{"compound": "cubic copper monoxide", "space_group": "Fm-3m, No. 225", "system": "pressure: 8 GPa", "experiment": "CuO (tenorite, C2/c) at ambient pressure: density = 6.5 g/cm³ (mineral specific gravity)", "method": "DFT (PBEsol)", "lattice constant a [Å]": 4.126, "density [g/cm³]": 7.523, "mean distance to the nearest neighbour [Å]": 2.063, "shortest distance from O to its first shell of neighbours [Å]": 2.063, "longest distance from O to its first shell of neighbours [Å]": 2.063, "change in volume [%]": -3.516}
{"compound": "orthorhombic AuSbPI", "space_group": "Pmc2_1, No. 26", "system": "pressure: 2 GPa", "method": "PBE+D3(BJ)", "lattice constant a [Å]": 4.093, "lattice constant b [Å]": 5.063, "lattice constant c [Å]": 9.123, "density [g/cm³]": 8.372, "mean distance to the nearest neighbour [Å]": 2.641, "shortest distance from Au to its first shell of neighbours [Å]": 2.482}
{"compound": "tetragonal Ba2ZrTiO6", "space_group": "P4/mmm, No. 123", "method": "DFT (PBE)", "lattice constant a [Å]": 5.817, "lattice constant c [Å]": 4.150, "density [g/cm³]": 6.027, "mean distance to the nearest neighbour [Å]": 2.201, "shortest distance from Ba to its first shell of neighbours [Å]": 2.909, "longest distance from Ba to its first shell of neighbours [Å]": 2.922}
{"compound": "trigonal Pb4CdSnTe6", "space_group": "P-3m1, No. 164", "method": "DFT (PBE)", "lattice constant a [Å]": 4.574, "lattice constant c [Å]": 22.39, "density [g/cm³]": 7.473, "mean distance to the nearest neighbour [Å]": 3.210}
{"compound": "2H-Si0.5Ge0.5", "method": "DFT (r2SCAN)", "lattice constant a [Å]": 3.903, "lattice constant c [Å]": 6.452, "density [g/cm³]": 3.929, "mean distance to the nearest neighbour [Å]": 2.396}
{"compound": "rhombohedral Ta5C2N3", "space_group": "R-3m, No. 166", "system": "pressure: 8 GPa", "method": "DFT (PBEsol)", "lattice constant a [Å]": 3.089, "lattice constant c [Å]": 37.97, "density [g/cm³]": 15.41, "mean distance to the nearest neighbour [Å]": 2.169, "mean distance from the Ta site to its 6 nearest neighbours [Å]": 2.188}
{"compound": "tetragonal Sr2HfZrO6", "space_group": "P4/mmm, No. 123", "system": "pressure: 5 GPa", "method": "DFT (PBEsol)", "lattice constant a [Å]": 5.766, "lattice constant c [Å]": 4.077, "density [g/cm³]": 6.628, "mean distance to the nearest neighbour [Å]": 2.203, "shortest distance from Hf to its first shell of neighbours [Å]": 2.029, "longest distance from Hf to its first shell of neighbours [Å]": 2.038}
{"compound": "trigonal Ga2AlN3", "space_group": "P3m1, No. 156", "method": "DFT (LDA)", "lattice constant a [Å]": 3.129, "lattice constant c [Å]": 7.661, "density [g/cm³]": 5.328, "mean distance to the nearest neighbour [Å]": 1.904}